Calculated properties

orthorhombic Mo3GeSi5 in Fmm2, orthorhombic, neutral Va(Si) center (next to 3 Ge, 5 Mo and 2 Si), 27-atom cell, μi = μi(pure element) by AM05 (remark: doubtful: it includes the strain energy of another functional's geometry) => formation energy E_f 3.19 eV
MgZnO2 in C2/m, neutral Zn vacancy, 48-atom cell, from the pure elements by PBE+rVV10L (remark: doubtful: it includes the strain energy of another functional's geometry) => formation energy E_f 4.22 eV
hexagonal tungsten molybdenum nitride (WMoN2) in P63/mmc, hexagonal, neutral Va(W) center, 32-atom cell, μi = μi(pure element) by PET-OMat-S (machine-learned potential) => formation energy E_f 0.16 eV
rhombohedral MgGeN2 in R3m, rhombohedral, neutral Va(N) center (next to 3 Ge and 1 Mg), 28-atom cell, μi = μi(pure element) by r2SCAN+D3(BJ) (remark: doubtful: it includes the strain energy of another functional's geometry) => formation energy E_f 3.20 eV
rhombohedral Ge7SeTe6 in R3, rhombohedral, neutral Va(Te) center (site 2 of 2), 28-atom cell, μi = μi(pure element) by AM05 (remark: doubtful: it includes the strain energy of another functional's geometry) => formation energy E_f 1.70 eV
tetragonal intermetallic Mo3Re in P4/mmm, tetragonal, neutral Va(Mo) center (next to 8 Mo), Re-rich case, periodic cell with 32 atoms by PET-OMAD-S (machine-learned potential) => formation energy E_f 2.36 eV
monoclinic zirconium titanium carbide (Zr4TiC5) in C2/m, monoclinic, neutral Va(C) center (next to 1 Ti and 5 Zr), 30-atom cell, μi = μi(pure element) by vdW-DF-C09 (remark: doubtful: it includes the strain energy of another functional's geometry) => formation energy E_f 1.35 eV
trigonal Ti3CN2 in P-3m1, trigonal, neutral Va(N) center, 24-atom cell, μi = μi(pure element) by GGA-PBE => formation energy E_f 2.54 eV
rhombohedral Al3GaAs3Sb in R3m, rhombohedral, neutral Va(Ga) center, 32-atom cell, μi = μi(pure element) by GGA-PBEsol => formation energy E_f 2.95 eV
tetragonal AgThPO in P4/nmm, tetragonal, neutral Va(Th) center, 32-atom cell, μi = μi(pure element) by r²SCAN => formation energy E_f 8.16 eV
trigonal potassium titanium fluoride (K2TiF6) in P-3m1, trigonal, neutral Va(K) center, 27-atom cell, μi = μi(pure element) by GGA-PBEsol => formation energy E_f 7.03 eV
rhombohedral Co4GeSi3 in R3, rhombohedral, neutral Ge(Si) center, 32-atom cell, μi = μi(pure element) by LDA (remark: doubtful: it includes the strain energy of another functional's geometry) => formation energy E_f 0.82 eV